[hybrid DFT (HSE06)] Hf4SnPN2 (P-6m2): calculated band gap = 0.00 eV
[hybrid DFT (HSE06)] Al5Ir3 (P2/m, #10): calculated band gap = 0.00 eV